{"formula": "Ra3V2Se8", "sg": "R-3m", "xc": "r²SCAN+rVV10", "volume [Å³ per atom]": 30.6}
{"formula": "BaAg(SeO3)2", "sg": "C2/c", "xc": "DFT-r2SCAN", "volume [Å³ per atom]": 15.7}
{"formula": "AgPSe3", "sg": "C2/m", "xc": "r²SCAN+rVV10", "volume [Å³ per atom]": 23.5}
{"formula": "Sr3LuIrO6", "sg": "R-3c", "xc": "DFT-r2SCAN", "volume [Å³ per atom]": 14.1}
{"formula": "ScFeGe", "sg": "P-62m", "xc": "DFT-r2SCAN", "volume [Å³ per atom]": 16.4}
{"formula": "La2Ir3In5", "sg": "Cmc2_1", "xc": "DFT-r2SCAN", "volume [Å³ per atom]": 22.4}
{"formula": "La8PdSn2", "sg": "C2/m", "xc": "DFT-r2SCAN", "volume [Å³ per atom]": 32.7}
{"formula": "Sr3YSn6", "sg": "R-3c", "xc": "DFT-r2SCAN", "volume [Å³ per atom]": 31.6}